Computed values

Calculations on rhombohedral AgV2(PO4)3 (space group R-3c, #167) with r²SCAN+U yield a pressure derivative of the band gap of -3.1 meV/GPa, a calculated slope of Eg versus the natural logarithm of volume of 0.46 eV, a calculated hydrostatic deformation potential of the lowest direct gap (dE/d ln V) of 0.48 eV, a normalized volume derivative of the magnetic moment, (V/M)(dM/dV) of 0.37 and a bulk modulus of elasticity of 145 GPa.
Calculations on PtGaO2 (space group R-3m) with r2SCAN yield an interband ε2 at 0.5 eV of 12, an interband ε2 at 0.75 eV of 9.1, an interband ε2 at 1 eV of 6.8, an interband ε2 at 1.25 eV of 5.3, an interband ε2 at 1.5 eV of 4.3 and an interband ε2 at 2 eV of 3.5.
Calculations on tetragonal CaFeSi4O10 (space group P4/ncc, #130) with r²SCAN+U yield an electron density-of-states effective mass of 0.69 mₑ, a NC (300 K) of 1.4e+19 cm⁻³, a separation between the lowest conduction band and the next one of the same spin of 0.37 eV, an opposite-spin CB edge relative to the overall CB minimum of 0.15 eV, a valence-band density-of-states effective mass of 15 mₑ and an effective density of states in the valence band at 300 K of 1.5e+21 cm⁻³.
Calculations on hexagonal Y3IrGa3Sn2 (space group P-62m, #189) with r2SCAN yield a ΔHf of -0.79 eV/atom.
Calculations on trigonal Ni3Zn2Sb (space group P-3m1, #164) with r2SCAN yield a reflectivity (450 nm) of 38 %, a reflectivity (550 nm) of 50 %, a reflectivity (633 nm) of 48 % and a reflectivity (650 nm) of 47 %.
With r2SCAN, we obtain for monoclinic Sc2ZnSi (space group P2_1/m, #11) a Zn–Si nearest-neighbor distance of 2.46 angstrom and a Sc–Si nearest-neighbor distance of 2.81 angstrom.
With r²SCAN+U, we obtain for monoclinic AgVF5 (space group C2/c, #15) a principal EFG component Vzz at the Ag site of -2.91 ×10²¹ V/m², a (Vxx − Vyy)/Vzz at the Ag site of 0.89, a principal EFG component Vzz at the V site of -6.24 ×10²¹ V/m², a (Vxx − Vyy)/Vzz at the V site of 0.02, an absolute value of the nuclear quadrupole coupling constant of vanadium of 7.84 MHz and a highest nuclear quadrupole resonance frequency of vanadium of 1.68 MHz.
With r2SCAN, we obtain for hexagonal Ga(IO3)3 (space group P6_3, #173) an electron occupation of the 2p subshell per oxygen atom of 4.9 and a centre of gravity of the occupied O 2p states with respect to the top of the valence band of -2.14 eV.